Simulation summary

Ta3B2 (space group No. 127) | PBEsol + Boltzmann transport (remark: the same calculation in r2SCAN missed its lab check) | phonon-limited resistivity at 673 K (along a): 26.5 μΩ cm | phonon-limited resistivity at 673 K (along c): 15.8 μΩ cm | phonon-limited resistivity at 673 K (averaged over directions): 21.6 μΩ cm
LuNi2Ge2 (space group No. 139) | PBEsol + Boltzmann transport (remark: the same calculation in r2SCAN missed its lab check) | phonon-limited resistivity at 673 K (along a): 66.4 μΩ cm | phonon-limited resistivity at 673 K (along c): 33.8 μΩ cm | phonon-limited resistivity at 673 K (averaged over directions): 50.2 μΩ cm
AuAl (space group P21/m) | PBEsol + Boltzmann transport (remark: the same calculation in r2SCAN missed its lab check) | phonon-limited resistivity at 673 K (xx, along a): 37.4 μΩ cm | phonon-limited resistivity at 673 K (yy, along b): 30.5 μΩ cm | phonon-limited resistivity at 673 K (zz): 17.0 μΩ cm | phonon-limited resistivity at 673 K (xz): 2.40 μΩ cm | phonon-limited resistivity at 673 K (averaged over directions): 25.2 μΩ cm
C14 ScRu2 | r²SCAN + Boltzmann transport (remark: this method missed its lab check; the mean free path is too short for Boltzmann transport to be reliable) | phonon-limited resistivity at 673 K (along a): 170 μΩ cm | phonon-limited resistivity at 673 K (along c): 106 μΩ cm | phonon-limited resistivity at 673 K (averaged over directions): 142 μΩ cm
alpha-ThSi2-type LaSi2 | RPBE + Boltzmann transport (remark: the same calculation in r2SCAN missed its lab check) | phonon-limited resistivity at 673 K (along a): 61.1 μΩ cm | phonon-limited resistivity at 673 K (along c): 59.7 μΩ cm | phonon-limited resistivity at 673 K (averaged over directions): 60.7 μΩ cm
SrAg5 (space group No. 191) | PBEsol + Boltzmann transport (remark: the same calculation in r2SCAN missed its lab check) | phonon-limited resistivity at 673 K (along a): 20.9 μΩ cm | phonon-limited resistivity at 673 K (along c): 10.2 μΩ cm | phonon-limited resistivity at 673 K (averaged over directions): 15.5 μΩ cm
CaCo2Si2 (space group No. 139) | PBEsol + Boltzmann transport (remark: the same calculation in r2SCAN missed its lab check) | phonon-limited resistivity at 673 K (along a): 35.8 μΩ cm | phonon-limited resistivity at 673 K (along c): 21.9 μΩ cm | phonon-limited resistivity at 673 K (averaged over directions): 29.5 μΩ cm
NbPd2 (space group No. 71) | PBEsol + Boltzmann transport (remark: the same calculation in r2SCAN missed its lab check) | phonon-limited resistivity at 673 K (along a): 20.5 μΩ cm | phonon-limited resistivity at 673 K (along b): 22.9 μΩ cm | phonon-limited resistivity at 673 K (along c): 46.4 μΩ cm | phonon-limited resistivity at 673 K (averaged over directions): 26.3 μΩ cm
ThCr2Si2-type ScCo2Si2 | RPBE + Boltzmann transport (remark: the same calculation in r2SCAN missed its lab check) | phonon-limited resistivity at 673 K (along a): 56.1 μΩ cm | phonon-limited resistivity at 673 K (along c): 26.8 μΩ cm | phonon-limited resistivity at 673 K (averaged over directions): 41.1 μΩ cm
RhTe (space group P63/mmc) | r²SCAN + Boltzmann transport (remark: this method missed its lab check) | phonon-limited resistivity at 673 K (along a): 63.6 μΩ cm | phonon-limited resistivity at 673 K (along c): 50.2 μΩ cm | phonon-limited resistivity at 673 K (averaged over directions): 58.4 μΩ cm
LuRh3B2 (space group No. 191) | r²SCAN + SOC + Boltzmann transport (remark: the same calculation in r2SCAN missed its lab check; the mean free path is too short for Boltzmann transport to be reliable) | phonon-limited resistivity at 673 K (along a): 223 μΩ cm | phonon-limited resistivity at 673 K (along c): 39.3 μΩ cm | phonon-limited resistivity at 673 K (averaged over directions): 87.2 μΩ cm
α-Ti (space group P63/mmc) | PBEsol + Boltzmann transport (remark: the lattice has imaginary phonons at 295 K in one or more functionals; the mean free path is too short for Boltzmann transport to be reliable) | phonon-limited resistivity at 673 K (along a): 112 μΩ cm | phonon-limited resistivity at 673 K (along c): 108 μΩ cm | phonon-limited resistivity at 673 K (averaged over directions): 111 μΩ cm